Calculated properties

Calculations on the reaction O-[C3H9Si]* + HfCp(OMe)3 → O-Hf(C5H5)(OMe)2* + [C3H9Si]OMe (HfCp(OMe)3 = (cyclopentadienyl)trimethoxohafnium) at a full inhibitor layer of (dimethylamino)trimethylsilane (bound by SiMe3(NMe2) + H* → SiC3H9* + C2H7N; 2.5 per nm²) on OH-terminated amorphous HfO2 (6.7 OH nm⁻²) (simulation cell cross-section 1.19 nm²) with rev-vdW-DF2//r²SCAN+rVV10 (remark: not checked against measurements; one patch of a glass that a learned potential made) yield a reaction energy (from the separated reactants to the adsorbed products) of 0.17 eV.
Calculations on the reaction O-H* + Ir(MeCp)(chd) → O-Ir(MeCp)(chd·H)* (Ir(MeCp)(chd) = (1,3-cyclohexadiene)(methylcyclopentadienyl)iridium) on methylated amorphous SiO2 as a model for SiOCH, with 2.8 Si–CH3 nm⁻² and 1.4 OH nm⁻² (simulation cell cross-section 1.45 nm²) with r²SCAN+rVV10 (remark: not checked against measurements; one patch of a glass that a learned potential made; the slab may have a lower form) yield a reaction energy (from the separated reactants to the adsorbed products) of -0.57 eV.
Calculations on the reaction [C4H7O]* + Mo(CO)6 → [C4H7O]Mo(CO)5* + CO at a full inhibitor layer of butanal (bound by butanal → C4H7O* + ½ H2; 5.6 per nm²), less one molecule per cell, on bare TiN(100) (1.78 nm² cell) with rev-vdW-DF2//r²SCAN+rVV10 (remark: not checked against measurements) yield a reaction energy (from the separated reactants to the adsorbed products) of 1.70 eV and a reaction energy (from the separated reactants to the separated products) of 1.68 eV.